Crystal & Case & Functional & Remark & Drude optical mass parallel to c for the rigid valence bands of the undoped host with the same number of holes [m_0] & Rigid-band in-plane (⊥ c) optical effective mass of the undoped host at the same hole density [m_0] \\
\hline
Sb-substituted 2H-MoSe$_2$ (P63/mmc, 2.08% of Se replaced, N_Sb = 6.7×10²⁰ cm⁻³) & ordered uncharged dopants in a bulk layered crystal, r2SCAN+rVV10-optimized lattice of the undoped material, spin-orbit effects ignored & r2SCAN on r2SCAN+rVV10 geometries & the same calculation in HSE06 missed its lab check & 1.31 & 0.895 \\